Simulation summary

With DFT-r2SCAN, we obtain for tetragonal Sc4ZrN5(110) surface (I4/mmm) a work function of 2.37 eV.
With r2SCAN+rVV10, we obtain for the (311) surface of LiTi2S4 (C2/m) a work function of 4.67 eV.
With r2SCAN+rVV10, we obtain for tetragonal Hf2Hg(105) surface (I4/mmm) a work function of 4.15 eV.
Calculations on cubic TaGe(210) surface (P213) with DFT-PBEsol yield a work function of 4.57 eV.
With r2SCAN+rVV10, we obtain for monoclinic Pb6Se5(021) surface (C2/m) a work function of 3.52 eV.
Calculations on the (30-31) surface of ErMgTl (P-62m) with DFT-r2SCAN yield a work function of 3.80 eV.
Calculations on tetragonal La5AsS4(001) surface (I4/mmm) with DFT-r2SCAN yield a work function of 2.08 eV.
Calculations on rhombohedral FeCo3Ge(11-20) surface (R3m) with DFT-r2SCAN yield a work function of 4.73 eV.
Calculations on the (112) surface of Ti2Ni2In (P42/mnm) (no spin) with DFT-r2SCAN yield a work function of 4.09 eV.
With DFT-r2SCAN, we obtain for hexagonal TiVB4(11-24) surface (P6/mmm) a work function of 4.52 eV.
Calculations on monoclinic NbW2Mo8(51-1) surface (C2/m) with DFT-r2SCAN yield a work function of 4.53 eV.
With r2SCAN+rVV10, we obtain for the (112) surface of Pd3AgBi (P21/m) a work function of 4.61 eV.
Calculations on the (101) surface of monoclinic UFeGe (P21/m) with DFT-r2SCAN yield a work function of 3.95 eV.
Calculations on alpha-diplatinum silicide(112) surface with DFT-PBEsol yield a work function of 5.27 eV. As measured, Pt2Si (I4/mmm) has a work function of 5.6 eV (approximate mid-value of reported values).
With DFT-r2SCAN, we obtain for orthorhombic SrNi5As3(001) surface (Cmcm) (without spin polarization) a work function of 2.77 eV.
Calculations on orthorhombic ThAl4Si2(131) surface (Cmmm) with DFT-r2SCAN yield a work function of 3.99 eV.
Calculations on tetragonal NdCd6(111) surface (P4/mmm) with DFT-r2SCAN yield a work function of 3.66 eV.
Calculations on ω-RhCu2Al7(101) surface with DFT-r2SCAN yield a work function of 4.07 eV.
With DFT-r2SCAN, we obtain for monoclinic Cu7Ge3(001) surface (C2/m) a work function of 4.73 eV.
With DFT-r2SCAN, we obtain for orthorhombic Na6HgBi5(010) surface (Cmmm) a work function of 3.27 eV.
With DFT-r2SCAN, we obtain for tetragonal Ta4Ru(121) surface (I4/m) a work function of 4.63 eV.
With DFT-r2SCAN, we obtain for orthorhombic NbMoC(110) surface (Fdd2) a work function of 3.60 eV.
With r2SCAN+rVV10, we obtain for orthorhombic Zr3Ag4Zn2(100) surface (Cccm) a work function of 4.79 eV.
Calculations on orthorhombic CsSn6Te8(010) surface (Immm) with r2SCAN+rVV10 yield a work function of 4.46 eV.
With DFT (LDA), we obtain for tetragonal Ti2NbBi(111) surface (P42/mmc) a work function of 4.00 eV.
With DFT-r2SCAN, we obtain for the (001) surface of Dy5P4S (I4/m) a work function of 3.36 eV.
With r2SCAN+rVV10, we obtain for tetragonal Cs2CuO2(001) surface (I4/mmm) a work function of 2.35 eV.
Calculations on the (01-12) surface of In2Zr5N3 (R-3m) with DFT-r2SCAN yield a work function of 3.48 eV.
With DFT-r2SCAN, we obtain for monoclinic Hf5O2N5(31-3) surface (C2/m) a work function of 2.69 eV.
With DFT-r2SCAN, we obtain for orthorhombic BaHg2O3(110) surface (Immm) a work function of 4.34 eV.
With DFT-r2SCAN, we obtain for zeta-Ti4N3(10-17) surface a work function of 3.36 eV.
With DFT-r2SCAN, we obtain for hexagonal Sc4GeN3(10-12) surface (P63/mmc) a work function of 3.08 eV.